| crystal | symmetry | system | functional | remark | result |
|---|---|---|---|---|---|
| GaN | P63mc | ordered alloy with Cd on 1 of 8 Ga sites, wurtzite structure, neutral Ga7CdN8 cell of symmetry P3m1, in shear on (10-10) along [-12-10], other stresses relaxed | RPBE | - | true stress in shear at 21% strain 13.2 GPa; true stress in shear at 24.5% strain 14.2 GPa; true stress in shear at 25.8% strain 14.3 GPa; true stress in shear at 28% strain 14.1 GPa |
| monoclinic ZrO2 | - | selenium replacing oxygen, charge 0, on the O site with 3 Zr at 2.05 to 2.16 Å, atom: Zr with 7 O at 2.05 to 2.32 Å and 1 Se at 3.39 Å, 3.4 Å from the defect | PBEsol ΔSCF on r2SCAN geometries | such values missed their lab check, which had only other elements | binding-energy shift of the Zr 3d photoemission peak from its position in the defect-free material 0.13 eV |
| loss of one H atom from adsorbed CoH(PF3)2 to the Al/Co-terminated CoAl(110) surface, leaving Co(PF3)2* and H* | - | - | rev-vdW-DF2 | this method missed its lab check; the saddle has no imaginary mode on a rigid slab | intrinsic activation energy of the surface step, from the adsorbed reactant 0.21 eV |
| loss of one Cl atom from adsorbed Al(CH3)3Cl to the Al/Sc-terminated Al3Sc(111) surface, leaving Al(CH3)3* and Cl* | - | - | harmonic transition-state theory on RPBE//rev-vdW-DF2 | an adsorbate has partly split; the path may rise further; only an estimate, as no saddle converged | log10 of the forward rate constant in s⁻¹ at 200 °C 9.7; log10 of the forward rate constant in s⁻¹ at 300 °C 10.0; log10 of the forward rate constant in s⁻¹ at 400 °C 10.3 |
| formation of IrH(CH2CHCH2)(SiHCl2)(CO)2 from Ir(CH2CHCH2)(CO)2 and SiH2Cl2 by gas-phase oxidative addition | - | - | transition-state theory with Eckart tunneling on PW6B95-D3(BJ)//ωB97X-D3(BJ) | the same calculation in ωB97M-V missed its lab check on rates; overstated, as the saddle lies below the reactants; may be far slower at low pressure | log10 k at 100 °C (high-pressure limit, k in cm³ molecule⁻¹ s⁻¹) -15.1; log10 k at 200 °C (high-pressure limit, k in cm³ molecule⁻¹ s⁻¹) -15.1; log10 k at 300 °C (high-pressure limit, k in cm³ molecule⁻¹ s⁻¹) -15.2; log10 k at 400 °C (high-pressure limit, k in cm³ molecule⁻¹ s⁻¹) -15.2 |
| interstitial H near the interface of nitrided SiO2 on 4H-SiC(11-20) | - | amorphous SiO2 layer, 3.8 Å away from interface 2, bonded to 1 nitrogen when the charge is +1 and to 1 silicon when it is -1 | HSE | one site in one model; one charge is only metastable; its depth differs with its charge; this method missed its lab check; includes rebonding | ΔQ (+1/0) 5.6 amu^½ Å |
| gaseous MoCl(NMe2) | - | name: chloro(dimethylamido)molybdenum | ωB97X-D3(BJ) | - | d(Mo–Cl) 2.314 Å; d(Mo–N) 1.925 Å; angle Cl-Mo-N 139 degrees |
| adsorbed CH3O on the Si termination of C49-TiSi2(021) (indexed with a < c < b) | - | - | optB88-vdW//rev-vdW-DF2 | the same calculation in rev-vdW-DF2 missed its lab check | energy of formation from CH4(g), H2O(g) and H2(g) -0.47 eV |